formula & symmetry & system & functional & remark & lowest plasmon energy for the most conductive or the average polarisation [eV] \\
\hline
ZrTi$_3$As$_2$ & I4mm & - & r2SCAN+rVV10, for the best-conducting or the mean polarisation & above a zero of ε1 at 2.18 eV that is too damped to count & 19.07 \\
Th$_5$Sn$_4$ & P6$_3$/mcm & - & r2SCAN+rVV10, for the best-conducting or the mean polarisation & above a zero of ε1 at 2.00 eV that is too damped to count & 14.46 \\
Er$_6$Ga$_2$Al & Immm & - & r2SCAN+rVV10, for the best-conducting or the mean polarisation & above a zero of ε1 at 0.18 eV that is too damped to count & 13.58 \\
CoHf$_6$N$_4$ & Cmcm & - & r2SCAN+rVV10, for the best-conducting or the mean polarisation & above a zero of ε1 at 3.46 eV that is too damped to count & 19.01 \\
C15 HfW$_2$ & Fd$\bar{3}$m & - & r2SCAN, for the best-conducting or the mean polarisation & above a zero of ε1 at 0.69 eV that is too damped to count & 21.60 \\
Zr$_5$Ge$_4$ & P4$_1$2$_1$2 & - & r2SCAN, for the best-conducting or the mean polarisation & above a zero of ε1 at 0.95 eV that is too damped to count & 17.88 \\
ThMn$_4$Al$_8$ & I4/mmm & - & r2SCAN, for the best-conducting or the mean polarisation & above a zero of ε1 at 0.38 eV that is too damped to count & 16.46 \\
Zr$_4$AlC$_3$ & P6$_3$/mmc & - & r2SCAN, for the best-conducting or the mean polarisation & above a zero of ε1 at 0.96 eV that is too damped to count & 16.71 \\
HfZr4C4 & I4/m & - & r2SCAN, for the best-conducting or the mean polarisation & above a zero of ε1 at 0.91 eV that is too damped to count & 19.61 \\
Sr$_2$Zn$_6$Si$_3$ & P$\bar{6}$2m & - & r2SCAN, for the best-conducting or the mean polarisation & above a zero of ε1 at 0.84 eV that is too damped to count & 13.10 \\
Ca$_5$Au$_3$ & I4/mcm & - & r2SCAN+rVV10, for the best-conducting or the mean polarisation & above a zero of ε1 at 3.68 eV that is too damped to count & 10.26 \\
Y$_3$Pt$_2$Ga$_9$ & Immm & - & r2SCAN, for the best-conducting or the mean polarisation & above a zero of ε1 at 1.02 eV that is too damped to count & 14.71 \\
AuGeTe & Pmn2$_1$ & - & r2SCAN, for the best-conducting or the mean polarisation & - & 1.08 \\
Ti8Rh7Al15 & Imm2 & - & r2SCAN, for the best-conducting or the mean polarisation & above a zero of ε1 at 0.36 eV that is too damped to count & 18.00 \\
ZrTiCo & Pnma & - & r2SCAN, for the best-conducting or the mean polarisation & above a zero of ε1 at 0.59 eV that is too damped to count & 15.39 \\
Co$_2$CuGe$_2$ & Pmma & - & r2SCAN, for the best-conducting or the mean polarisation & above a zero of ε1 at 2.28 eV that is too damped to count & 18.47 \\
TiTeSe & C2/m & - & r2SCAN+D4, for the best-conducting or the mean polarisation & above a zero of ε1 at 0.44 eV that is too damped to count & 6.45 \\
Y$_2$Mo$_2$O$_7$ pyrochlore & - & - & r2SCAN, for the best-conducting or the mean polarisation & - & 1.30 \\
Fe$_4$Ni & Fmmm & - & r2SCAN, for the best-conducting or the mean polarisation & - & 7.05 \\
HfTi$_3$N$_4$ & Cmmm & - & r2SCAN, for the best-conducting or the mean polarisation & - & 2.82 \\
Sr$_4$Nb$_{25}$O$_{40}$ & P2/m & - & r2SCAN, for the best-conducting or the mean polarisation & above a zero of ε1 at 0.65 eV that is too damped to count & 12.66 \\
La$_5$Ni$_2$Al$_3$ & Cmcm & - & r2SCAN, for the best-conducting or the mean polarisation & above a zero of ε1 at 0.82 eV that is too damped to count & 11.87 \\
ZrMn$_6$GaSn$_5$ & P$\bar{6}$m2 & - & r2SCAN, for the best-conducting or the mean polarisation & above a zero of ε1 at 0.32 eV that is too damped to count & 15.37 \\
ZrRhCu & Cmcm & wavelength: 633, thickness: 10 & PBEsol, for the best-conducting or the mean polarisation & above a zero of ε1 at 1.28 eV that is too damped to count & 14.14 \\